1. Au2GeMg4 (space group #166): r2SCAN volume 19.8 Å³/atom